DFT results

monolayer GaS on a polar monolayer of α-In2Se3-type Ga2Te3 (2×2 on √3×√3 cells, rotated by 30°, the polar layer strained to fit) was studied in r²SCAN+rVV10 (remark: not checked against measurements), where its biaxial strain of the α-In2Se3-type Ga2Te3 layer equals 0.89 %, its magnitude of the electrostatic potential step across a lone α-In₂Se₃-type Ga₂Te₃ layer on this lattice equals 0.858 V and its biaxial strain in the GaS layer equals 0.00 %.